{"formula": "ZnBa2", "sg": "I4/mmm, tetragonal", "xc": "r²SCAN+rVV10", "Bader volume averaged over Ba sites [Å³]": 41.7, "Bader volume averaged over Zn sites [Å³]": 43.8}
{"formula": "sodalite-type Sr4Al6O16S", "sg": "I-43m, cubic", "xc": "r²SCAN", "Bader volume averaged over Sr sites [Å³]": 18.6, "Bader volume averaged over Al sites [Å³]": 3.5, "Bader volume averaged over S sites [Å³]": 3.4, "Bader volume averaged over O sites [Å³]": 19.2}
{"formula": "Mn4CoIrSi2", "sg": "P-4m2", "xc": "r²SCAN", "Bader volume averaged over Mn sites [Å³]": 10.3, "Bader volume averaged over Co sites [Å³]": 11.6, "Bader volume averaged over Ir sites [Å³]": 18.9, "Bader volume averaged over Si sites [Å³]": 12.2}
{"formula": "AlFe6Y12", "sg": "Im-3, cubic", "xc": "r²SCAN", "Bader volume averaged over Y sites [Å³]": 20.9, "Bader volume averaged over Fe sites [Å³]": 27.9, "Bader volume averaged over Al sites [Å³]": 45.3}
{"formula": "CaCs2Te2", "sg": "Ibam, orthorhombic", "xc": "r²SCAN+rVV10", "Bader volume averaged over Cs sites [Å³]": 44.5, "Bader volume averaged over Ca sites [Å³]": 16.0, "Bader volume averaged over Te sites [Å³]": 66.4}
{"formula": "LaCo2Ni3", "sg": "Pmma", "xc": "r²SCAN", "Bader volume averaged over La sites [Å³]": 19.5, "Bader volume averaged over Co sites [Å³]": 12.6, "Bader volume averaged over Ni sites [Å³]": 13.9}
{"formula": "GaFe14Cr", "sg": "Cmmm, orthorhombic", "xc": "r²SCAN", "Bader volume averaged over Cr sites [Å³]": 11.2, "Bader volume averaged over Fe sites [Å³]": 11.9, "Bader volume averaged over Ga sites [Å³]": 13.2}
{"formula": "Al3ZnPd4Y2", "sg": "P-4m2, tetragonal", "xc": "r²SCAN", "Bader volume averaged over Y sites [Å³]": 16.2, "Bader volume averaged over Pd sites [Å³]": 27.0, "Bader volume averaged over Zn sites [Å³]": 15.3, "Bader volume averaged over Al sites [Å³]": 9.3}
{"formula": "SnRhNiLaAs", "sg": "P4/nmm, tetragonal", "xc": "r²SCAN", "Bader volume averaged over La sites [Å³]": 21.4, "Bader volume averaged over Ni sites [Å³]": 13.9, "Bader volume averaged over Rh sites [Å³]": 21.1, "Bader volume averaged over Sn sites [Å³]": 21.5, "Bader volume averaged over As sites [Å³]": 19.4}
{"formula": "AlTi7", "sg": "Fm-3m, cubic", "xc": "r²SCAN", "Bader volume averaged over Ti sites [Å³]": 16.3, "Bader volume averaged over Al sites [Å³]": 22.7}
{"formula": "AlPd2Ca2", "sg": "C2/c, monoclinic", "xc": "r²SCAN", "Bader volume averaged over Ca sites [Å³]": 14.7, "Bader volume averaged over Pd sites [Å³]": 30.8, "Bader volume averaged over Al sites [Å³]": 17.4}
{"formula": "Ga2Au3Pd2", "sg": "C2/m, monoclinic", "xc": "r²SCAN", "Bader volume averaged over Pd sites [Å³]": 16.6, "Bader volume averaged over Au sites [Å³]": 18.4, "Bader volume averaged over Ga sites [Å³]": 12.1}
{"formula": "Ho4O7BCl", "sg": "P21/c, monoclinic", "xc": "r²SCAN", "Bader volume averaged over Ho sites [Å³]": 13.3, "Bader volume averaged over B sites [Å³]": 1.5, "Bader volume averaged over O sites [Å³]": 13.8, "Bader volume averaged over Cl sites [Å³]": 26.8}
{"formula": "SnP2S6", "sg": "R3, rhombohedral", "xc": "r²SCAN+rVV10", "Bader volume averaged over Sn sites [Å³]": 15.3, "Bader volume averaged over P sites [Å³]": 11.0, "Bader volume averaged over S sites [Å³]": 27.7}
{"formula": "Sn3Pd2Ca3", "sg": "C2/m, monoclinic", "xc": "r²SCAN", "Bader volume averaged over Ca sites [Å³]": 14.9, "Bader volume averaged over Pd sites [Å³]": 25.2, "Bader volume averaged over Sn sites [Å³]": 34.9}
{"formula": "Tl5YCl8", "sg": "C2", "xc": "r²SCAN+rVV10", "Bader volume averaged over Tl sites [Å³]": 31.0, "Bader volume averaged over Y sites [Å³]": 14.4, "Bader volume averaged over Cl sites [Å³]": 30.3}
{"formula": "NbSr2O3N", "sg": "Cmcm, orthorhombic", "xc": "r²SCAN", "Bader volume averaged over Sr sites [Å³]": 17.1, "Bader volume averaged over Nb sites [Å³]": 9.1, "Bader volume averaged over O sites [Å³]": 15.4, "Bader volume averaged over N sites [Å³]": 14.1}
{"formula": "GaMoMn2", "sg": "P4/mmm, tetragonal", "xc": "r²SCAN", "Bader volume averaged over Mn sites [Å³]": 12.4, "Bader volume averaged over Mo sites [Å³]": 16.9, "Bader volume averaged over Ga sites [Å³]": 16.3}
{"formula": "Fr4ZnSb2", "sg": "R-3m", "xc": "r²SCAN+rVV10", "Bader volume averaged over Fr sites [Å³]": 50.2, "Bader volume averaged over Zn sites [Å³]": 27.5, "Bader volume averaged over Sb sites [Å³]": 62.7}
{"formula": "CuMnMg14", "sg": "P-6m2, hexagonal", "xc": "r²SCAN", "Bader volume averaged over Mg sites [Å³]": 15.7, "Bader volume averaged over Mn sites [Å³]": 59.6, "Bader volume averaged over Cu sites [Å³]": 41.1}
{"formula": "ordered Ba0.5Ca0.5Pt5", "sg": "Pmmm, orthorhombic", "xc": "r²SCAN", "Bader volume averaged over Ba sites [Å³]": 22.1, "Bader volume averaged over Ca sites [Å³]": 13.3, "Bader volume averaged over Pt sites [Å³]": 19.0}
{"formula": "BaAlOsO6", "sg": "P312", "xc": "r²SCAN", "Bader volume averaged over Ba sites [Å³]": 25.4, "Bader volume averaged over Al sites [Å³]": 3.2, "Bader volume averaged over Os sites [Å³]": 9.6, "Bader volume averaged over O sites [Å³]": 14.9}
{"formula": "HgCu2SrBa2O6", "sg": "P4/mmm, tetragonal", "xc": "r²SCAN+U", "Bader volume averaged over Ba sites [Å³]": 24.2, "Bader volume averaged over Sr sites [Å³]": 15.3, "Bader volume averaged over Cu sites [Å³]": 11.0, "Bader volume averaged over Hg sites [Å³]": 32.1, "Bader volume averaged over O sites [Å³]": 13.5}
{"formula": "Ni3Ba8Si43", "sg": "R32, rhombohedral", "xc": "r²SCAN", "Bader volume averaged over Ba sites [Å³]": 25.4, "Bader volume averaged over Ni sites [Å³]": 16.7, "Bader volume averaged over Si sites [Å³]": 19.6}
{"formula": "Ga2Rh5Ge", "sg": "Pbam, orthorhombic", "xc": "r²SCAN", "Bader volume averaged over Rh sites [Å³]": 15.5, "Bader volume averaged over Ga sites [Å³]": 10.8, "Bader volume averaged over Ge sites [Å³]": 11.4}
{"formula": "Zr2Co3Ni", "sg": "R-3m", "xc": "r²SCAN", "Bader volume averaged over Zr sites [Å³]": 13.9, "Bader volume averaged over Co sites [Å³]": 14.0, "Bader volume averaged over Ni sites [Å³]": 14.5}
{"formula": "Ba2SiP2", "sg": "P21/c", "xc": "r²SCAN+rVV10", "Bader volume averaged over Ba sites [Å³]": 27.7, "Bader volume averaged over Si sites [Å³]": 16.6, "Bader volume averaged over P sites [Å³]": 36.1}
{"formula": "W3VTa", "sg": "Cmcm, orthorhombic", "xc": "r²SCAN", "Bader volume averaged over Ta sites [Å³]": 14.4, "Bader volume averaged over V sites [Å³]": 10.4, "Bader volume averaged over W sites [Å³]": 17.9}
{"formula": "Ti2WRh9", "sg": "R3m", "xc": "r²SCAN", "Bader volume averaged over Ti sites [Å³]": 8.9, "Bader volume averaged over W sites [Å³]": 13.2, "Bader volume averaged over Rh sites [Å³]": 15.2}
{"formula": "AcRb3Br6", "sg": "P21/c, monoclinic", "xc": "r²SCAN+rVV10", "Bader volume averaged over Rb sites [Å³]": 29.6, "Bader volume averaged over Ac sites [Å³]": 25.4, "Bader volume averaged over Br sites [Å³]": 46.9}
{"formula": "Rh2Si", "sg": "Pnma, orthorhombic", "xc": "r²SCAN", "Bader volume averaged over Rh sites [Å³]": 15.0, "Bader volume averaged over Si sites [Å³]": 9.3}
{"formula": "ordered LiTiPtGa0.5Al0.5", "sg": "P-4m2, tetragonal", "xc": "r²SCAN", "Bader volume averaged over Li sites [Å³]": 3.1, "Bader volume averaged over Ti sites [Å³]": 10.7, "Bader volume averaged over Pt sites [Å³]": 30.6, "Bader volume averaged over Ga sites [Å³]": 16.3, "Bader volume averaged over Al sites [Å³]": 8.3}